Relaxed structures from a DFT study of the reaction PH3(g) → PH2* + H* (dissociative adsorption) at the two atoms of one dimer (bare Si and bare Si) on clean Si(001)-2×1, with one C atom in the nearest like top site that isn't bonded to the site

They can include metastable forms and reference structures, such as a clean host or a free molecule. Learned potentials proposed many of the starting structures, and made any amorphous part.

A slab (CH35PSi111), relaxed in r2SCAN+rVV10 with the first 64 atoms held:
148
Lattice="15.3748 0 0 0 15.3748 0 0 0 25" pbc="T T F"
H 1.922 0.789 6
H 5.766 0.789 6
H 9.609 0.789 6
H 13.453 0.789 6
H 1.922 3.055 6
H 5.766 3.055 6
H 9.609 3.055 6
H 13.453 3.055 6
H 1.922 4.633 6
H 5.766 4.633 6
H 9.609 4.633 6
H 13.453 4.633 6
H 1.922 6.899 6
H 5.766 6.899 6
H 9.609 6.899 6
H 13.453 6.899 6
H 1.922 8.476 6
H 5.766 8.476 6
H 9.609 8.476 6
H 13.453 8.476 6
H 1.922 10.742 6
H 5.766 10.742 6
H 9.609 10.742 6
H 13.453 10.742 6
H 1.922 12.32 6
H 5.766 12.32 6
H 9.609 12.32 6
H 13.453 12.32 6
H 1.922 14.586 6
H 5.766 14.586 6
H 9.609 14.586 6
H 13.453 14.586 6
Si 1.922 1.922 6.968
Si 5.766 1.922 6.968
Si 9.609 1.922 6.968
Si 13.453 1.922 6.968
Si 1.922 5.766 6.968
Si 5.766 5.766 6.968
Si 9.609 5.766 6.968
Si 13.453 5.766 6.968
Si 1.922 9.609 6.968
Si 5.766 9.609 6.968
Si 9.609 9.609 6.968
Si 13.453 9.609 6.968
Si 1.922 13.453 6.968
Si 5.766 13.453 6.968
Si 9.609 13.453 6.968
Si 13.453 13.453 6.968
Si 0 1.922 8.327
Si 3.844 1.922 8.327
Si 7.687 1.922 8.327
Si 11.531 1.922 8.327
Si 0 5.766 8.327
Si 3.844 5.766 8.327
Si 7.687 5.766 8.327
Si 11.531 5.766 8.327
Si 0 9.609 8.327
Si 3.844 9.609 8.327
Si 7.687 9.609 8.327
Si 11.531 9.609 8.327
Si 0 13.453 8.327
Si 3.844 13.453 8.327
Si 7.687 13.453 8.327
Si 11.531 13.453 8.327
Si 3.904 0.006 9.69
Si 15.348 0 9.7
Si 3.876 3.841 9.677
Si 7.649 3.843 9.68
Si 11.574 3.846 9.663
Si 15.337 3.844 9.677
Si 3.89 7.681 9.689
Si 7.639 7.688 9.671
Si 11.572 7.693 9.683
Si 15.33 7.686 9.689
Si 3.885 11.534 9.693
Si 7.655 11.536 9.695
Si 11.564 11.529 9.689
Si 15.329 11.531 9.683
Si 7.641 15.371 9.677
Si 11.572 15.369 9.685
Si 1.917 3.838 10.94
Si 9.625 3.858 10.913
Si 1.926 7.685 10.941
Si 9.596 7.738 10.914
Si 1.915 11.536 10.943
Si 9.599 15.33 10.924
Si 1.951 0.002 10.954
Si 9.612 11.536 10.969
Si 5.751 3.838 11.129
Si 13.448 3.849 11.118
Si 5.777 7.662 11.149
Si 13.446 11.522 11.143
Si 5.785 0.025 11.167
Si 13.444 7.689 11.158
Si 5.773 11.537 11.158
Si 13.45 15.366 11.156
Si 9.574 1.901 12.177
Si 9.569 5.807 12.187
Si 1.923 1.925 12.283
Si 1.865 5.761 12.261
Si 1.855 9.61 12.261
Si 9.578 9.619 12.28
Si 1.914 13.452 12.281
Si 9.592 13.453 12.305
Si 13.456 1.941 12.53
Si 5.797 9.589 12.539
Si 5.805 1.963 12.588
Si 5.836 5.728 12.563
Si 13.473 5.745 12.551
Si 13.447 9.611 12.573
Si 13.432 13.439 12.564
Si 5.766 13.469 12.566
Si 11.388 1.907 13.715
Si 11.384 5.781 13.705
Si 3.75 1.821 13.821
Si 0.093 2.032 13.807
Si 7.891 2.131 13.785
Si 7.901 5.585 13.808
Si 0.119 5.746 13.824
Si 3.762 5.748 13.76
Si 7.788 9.418 13.845
Si 0.109 9.618 13.824
Si 3.747 9.605 13.759
Si 11.379 9.691 13.77
Si 0.088 13.342 13.808
Si 11.413 13.315 13.847
Si 3.734 13.57 13.821
Si 7.778 13.6 13.842
C 8.512 3.851 14.293
Si 10.299 3.845 14.42
Si 0.962 -0.001 14.537
Si 2.758 3.797 14.543
Si 2.69 7.673 14.529
Si 2.772 11.574 14.537
Si 10.461 15.316 14.541
Si 8.632 11.507 14.554
Si 10.582 7.707 14.778
Si 8.267 0.161 15.189
Si 0.55 3.869 15.245
Si 0.49 7.682 15.179
Si 0.566 11.499 15.232
Si 10.861 11.484 15.244
Si 3.187 0.008 15.253
Si 8.247 7.518 15.289
H 13.129 7.707 16.664
P 11.717 7.715 16.767
H 11.479 8.844 17.572
H 11.47 6.654 17.658
